Calculated properties

[DFT-r2SCAN] LaMg2Pd9 in P4/mmm: interband ε2 (3 eV) = 12, interband ε2 (5 eV) = 7.7
[DFT-r2SCAN] Ti2MnPt in P4/mmm: interband ε2 (0.5 eV) = 88, interband ε2 (0.75 eV) = 61, interband ε2 (1 eV) = 39, interband ε2 (1.25 eV) = 23, interband ε2 (1.5 eV) = 17, interband ε2 (2 eV) = 14
[DFT-r2SCAN] Ta5Ga3 in I4/mcm: interband ε2 (0.5 eV) = 56, interband ε2 (0.75 eV) = 29, interband ε2 (1 eV) = 23, interband ε2 (1.25 eV) = 24, interband ε2 (1.5 eV) = 26, interband ε2 (2 eV) = 18
[DFT-r2SCAN] tetragonal W₂Rh in #139: interband ε2 (3 eV) = 23, interband ε2 (5 eV) = 17